First-principles data

formula, symmetry, case, functional, remark, defect formation energy [eV]
ordered Sr₀.₅Ca₀.₅Pd₂In, No. 187, "point defect V_Sr⁰, 32-atom supercell, referenced to the pure elements", HSE06 hybrid DFT, doubtful: it includes the strain energy of another functional's geometry, 3.20
Mg₂Cd₄Se₃Te₃, No. 8, "point defect V_Cd⁰ (site 1 of 4), 36-atom supercell, referenced to the pure elements", WC, doubtful: it includes the strain energy of another functional's geometry, 2.85
TiPdPb, No. 216, "point defect V_Pb⁰, 24-atom supercell, referenced to the pure elements", DFT (PBEsol), -, 4.17
HfPtSi, No. 11, "point defect Ptᵢ⁰, 36-atom supercell, referenced to the pure elements", rev-vdW-DF2, doubtful: it includes the strain energy of another functional's geometry, 3.82
GaAl₃N₃P, No. 8, "point defect V_Ga⁰ (next to 4 N), 32-atom supercell, referenced to the pure elements", DFT-LDA, doubtful: it includes the strain energy of another functional's geometry, 5.84
MnFeCo₂Ni₄, No. 99, "point defect Fe_Mn⁰, 32-atom supercell, referenced to the pure elements", r2SCAN meta-GGA, -, 0.11
Ti₂AlC, No. 166, "point defect Ti_Al⁰, 28-atom supercell, referenced to the pure elements", HSE06 hybrid DFT, doubtful: it includes the strain energy of another functional's geometry, 1.33
Mg₄Rh₂PtAu, No. 166, "point defect V_Rh⁰, 32-atom supercell, referenced to the pure elements", HSE06 hybrid DFT, doubtful: it includes the strain energy of another functional's geometry, 1.36
La3Pd, Cmcm, "neutral Pd-on-La antisite (15-fold site), 24-atom cell, Pd-rich", vdW-DF2, doubtful: it includes the strain energy of another functional's geometry, -0.76
Sr7Pd2Ag2, Imm2, "neutral Ag vacancy (7-fold site), 33-atom cell, from the pure elements", DFT (PBEsol), -, 0.42
Pd₃Au₄Bi, No. 139, "point defect V_Pd⁰ (next to 8 Au and 4 Bi), 32-atom supercell, referenced to the pure elements", MACE-MPA-0 (machine-learned potential), -, 0.35
Mg₂MoPd₉, No. 123, "point defect V_Mo⁰, 48-atom supercell, referenced to the pure elements", DFT (PBEsol), -, 1.65
Li4Ca3Si2N6, C2/m, "neutral N vacancy (4-fold site), 30-atom cell, from the pure elements", MACE-MPA-0 (machine-learned potential), -, 3.85
Cu₇BiO₁₂, No. 204, "point defect V_Cu⁰ (6-fold site), 40-atom supercell, referenced to the pure elements", MS-B86bl, doubtful: it includes the strain energy of another functional's geometry, 3.00
ordered In₀.₂₅Ga₀.₁₂₅Al₀.₆₂₅N, No. 8, "point defect V_N⁰ (site 3 of 8), 32-atom supercell, referenced to the pure elements", SevenNet-0 (machine-learned potential), -, 4.28
Co₅Se₈, No. 119, "point defect V_Se⁰ (3-fold site), Co-rich limit, 26-atom supercell", DFT (PBEsol), -, 1.42
MgPd₃P, No. 2, "point defect Pd_P⁰, 30-atom supercell, referenced to the pure elements", r2SCAN+rVV10, doubtful: it includes the strain energy of another functional's geometry, 1.88
Sr₂MnWO₆, No. 14, "point defect V_O⁰ (site 1 of 3), 40-atom supercell, referenced to the pure elements", DFT (PBEsol), not the ground state, 5.15
VMo₂TaS₈, No. 187, "point defect v_S⁰ (site 1 of 4), 36-atom supercell, referenced to the pure elements", SevenNet-0 (machine-learned potential), doubtful: it includes the strain energy of another functional's geometry, 2.40
HfTiCo2Cu2Al2, P-4m2, "neutral Ti-on-Cu antisite, 32-atom cell, from the pure elements", DFT (PBEsol), -, 0.23
ordered Ta₅Ge₂.₅Si₀.₅, No. 22, "point defect V_Ta⁰ (11-fold site), 32-atom supercell, referenced to the pure elements", DFT (PBEsol), -, 2.57
GeSi₄C, No. 44, "point defect C_Si⁰ (next to 1 Ge and 3 Si), 30-atom supercell, referenced to the pure elements", DFT (PBEsol), -, 1.09
LiPd₂, No. 227, "point defect Pd_Li⁰, Li-rich limit, 24-atom supercell", DFT-LDA, doubtful: it includes the strain energy of another functional's geometry, 1.88
V₆AuSi, No. 200, "point defect Au_Si⁰, 32-atom supercell, referenced to the pure elements", DFT (PBEsol), -, 0.96
TaW₄, No. 87, "point defect W_Ta⁰, Ta-rich limit, 25-atom supercell", r2SCAN meta-GGA, -, 0.42
MgAg₂Cu, No. 119, "point defect V_Mg⁰, 36-atom supercell, referenced to the pure elements", OFR2, doubtful: it includes the strain energy of another functional's geometry, 1.65
ZrAsS, No. 12, "point defect V_S⁰, 30-atom supercell, referenced to the pure elements", HSE06 hybrid DFT, doubtful: it includes the strain energy of another functional's geometry, 3.07
NaBiTi₂O₆, No. 146, "point defect Bi_Na⁰, 40-atom supercell, referenced to the pure elements", DFT-LDA, doubtful: it includes the strain energy of another functional's geometry, 3.84
ordered Ge₀.₅Si₆.₅C, No. 8, "point defect V_Si⁰ (site 8 of 10), 32-atom supercell, referenced to the pure elements", SG4, doubtful: it includes the strain energy of another functional's geometry, 1.68
ordered Hf₀.₆Zr₀.₄S₁.₈Se₀.₂, No. 156, "point defect V_Zr⁰ (site 2 of 2), 45-atom supercell, referenced to the pure elements", HSE06+D3(BJ), doubtful: it includes the strain energy of another functional's geometry, 7.78
LiBa₄Ta₃O₁₂, No. 229, "point defect Li_Ta⁰, 40-atom supercell, referenced to the pure elements", HSE06 hybrid DFT, doubtful: it includes the strain energy of another functional's geometry, 13.30
ordered Mg₀.₅Cd₀.₅Se₀.₇₅Te₀.₂₅, No. 8, "point defect V_Cd⁰ (next to 2 Se and 2 Te), 32-atom supercell, referenced to the pure elements", DFT-LDA, doubtful: it includes the strain energy of another functional's geometry, 2.98